Computed values

| Formula | Space group | Case | Theory | Remark | Result |
|---|---|---|---|---|---|
| otherwise clean 2×1-reconstructed Ge(001) under an in-plane strain of −1.5% | - | reaction SiH2* → SiH* + H* (decomposition of an adsorbed fragment; the group's H moves to a surface Ge atom that is bonded to its site) bridging neighbouring atoms of two dimers in one row (Ge and Ge), periodic surface cell, 2.48 nm² | transition-state theory on r2SCAN+rVV10 | this method missed its lab check on barriers | log k (base 10, s⁻¹), 300 °C 3.6; log k (base 10, s⁻¹), 400 °C 5.0; log k (base 10, s⁻¹), 500 °C 6.1 |
| the aqueous reaction H2O + [PH(O)2(OPH(O)2)]²⁻ → [PH(O)2(OH)]⁻ + [PH(O)2(OH)]⁻ | - | undissociated molecules at 1 mol/L in pure water, no explicit solvent | LC-ωPBE-D3(BJ)/SMD//B3LYP-D4 | checked against only a few measurements; continuum solvation is poor at so high a charge | free-energy change ΔG from reactants to products at 25 °C -11.1 kJ/mol |
| Si–C bond cleavage in the SiC or SiCO cluster model Si(OH)3-CH2SiH3 by HF in aqueous solution | - | 1 M etchant, 3 more waters treated explicitly, direct channel with no intermediate adduct, distinct from the lowest-lying path found | ωB97M-V/SMD//B3LYP-D4 | this method missed its lab check | overall free-energy barrier ΔG‡ (25 °C, largest climb from the reactants or any earlier minimum) 165.9 kJ/mol |
| HfSi | Pnma | (101) surface, outer planes as cut: Hf/Si/Si/Si at depths of 0.0/0.1/0.4/1.2 Å, axes: 6.9 × 3.8 × 5.2 Å | RPBE//rev-vdW-DF2 | not checked against measurements | work function Φ 3.97 eV |
| Ru | P6_3/mmc | jump of one solute Ta atom into a neighboring Ru vacancy, d = 2.64 Å, Δ(x, y, z) = (0.33, 0.67, 0.5) in fractional coordinates | r2SCAN + a wind-force scattering model | this method missed its lab check; its sign is often wrong in transition metals | electron-wind coefficient K = Z*_wind ρ for current along the jump (negative for a push along the electron flow) 117 uOhm cm; electron-wind coefficient K = Z*_wind ρ for current along c (negative for a push along the electron flow) 108 uOhm cm; wind-force coefficient K, product of the wind effective valence and the resistivity, with current normal to the c axis (negative = pushed with the electron flow) 133 uOhm cm |
| Si(100)-(2×1) with coadsorbed NH2 and H (one pair per dimer, all NH2 along one edge of the dimer row) | - | band of the scissor of NH2 bonded to Si (4 modes per cell) at the reacting site before the step N-H* + MoO2Cl2 → N-MoO2Cl* + HCl, supercell cross-section 1.2 nm² | rev-vdW-DF2 | - | intensity-weighted mean harmonic frequency 1525 cm⁻¹ |
| gaseous CoCl(CO)3 | - | name: tricarbonylchlorocobalt | B2GP-PLYP-D3(BJ)//ωB97X-D3(BJ) | not checked against measurements; the double hybrid and the other functionals disagree; a ground state's spin is unsure | EA_v 0.16 eV |
| bare β-Ga2O3(010) | - | F atom (in C5HF6O2; bonded to C; F-C 1.33 Å; one of 3 alike) of reacted hexafluoroacetylacetone (enol) (split into C5HF6O2 (on Ga and O) and H (on O)), coverage 0.73 per nm² | r2SCAN on r2SCAN+rVV10 geometries | the surface is metastable, as it has a lower form; other products may be lower | Bader charge on F in the ground state -0.66 e; Bader charge of F with the core hole (hole charge included) 0.07 e; number of electrons gained by the adsorbate on core-hole formation from Bader analysis, which overestimates the charge transfer 0.18; range of initial-state F 1s core-level shifts among like atoms (max − min) 0.29 eV |
| α-cristobalite SiO2(101) surface with 4.9 single silanol groups per nm² | - | Cl atom (in CHCl2HfO2; bonded to Hf; one of 2 alike) of the adsorbed product of the step O-HfCl3* + HCOOH → O-HfCl2(O2CH)* + HCl (earlier: HfCl4 binds at O-H and loses Cl as HCl), 0.61 nm⁻² coverage | r2SCAN ΔSCF on r2SCAN+rVV10 geometries | not checked against measurements; the product may have lower forms | Cl 2p3/2 BE shift (reference: Cl attached to Hf in HfCl4 vapor) -1.34 eV; Cl 2p3/2 CLS in the initial-state approximation, relative to Cl bonded to Hf in isolated HfCl4 molecules -0.78 eV; Cl 2p3/2 core-level shift minus its initial-state part, relative to Cl bonded to Hf in gas-phase HfCl4 -0.56 eV |
| a-InGaZnO4 (low density, 5.24 g/cc) | - | In atom (with a share of the trapped electrons; neighbours O at 2.10, 2.20 and 2.29 Å; nearest metal In at 2.74 Å; 4.5 Å from the defect) at interstitial H (charge -1; as a hydroxyl; nearest metals Zn at 2.6 Å, In at 2.7 Å, In at 2.7 Å, Ga at 3.0 Å and Ga at 3.3 Å) | r2SCAN | such values missed their lab check, which had only other elements; a learned potential made the glass; metals trap two of the electrons, and in HSE06 such forms are almost never as stable as charge +1; includes a lasting rearrangement of the glass | C_Q (e²qQ/h) of ¹¹⁵In -424 MHz; quadrupolar asymmetry parameter ηQ 0.24 |
| individual Al adatom at the Cu(111) B-step with triangular microfacets | - | - | RPBE | the adatom is metastable, as it's lower once it enters or rearranges the surface | E(step foot) − E(terrace) -0.743 eV |
| isolated neutral Ti–Br diatomic system | - | lowest-lying electronic state obtained | scalar-relativistic r2SCAN | - | highest occupied molecular orbital energy at a separation of 1.2 Å -3.13 eV; highest occupied molecular orbital energy at a separation of 1.3 Å -3.82 eV; highest occupied molecular orbital energy at a separation of 1.4 Å -3.55 eV; highest occupied molecular orbital energy at a separation of 1.5 Å -3.52 eV; highest occupied molecular orbital energy at a separation of 1.6 Å -3.59 eV; highest occupied molecular orbital energy at a separation of 1.8 Å -3.70 eV |